Calculated properties

Q: What does DD-PBE0 give for a-SnO$_{2}$ with interstitial H (remark: a learned potential made the glass; not checked against measurements)?
A: The standard deviation across samples of the (+1/-1) charge transition level, using the most stable site for each charge state (hydride only for charge -1) is 0.07 eV.